First-principles data

Q: What does r2SCAN+SOC give for Fe2Co5Ge in Pbam?
A: The MAE/V is 0.035 MJ/m³ and the MAE is 0.0028 meV per magnetic atom.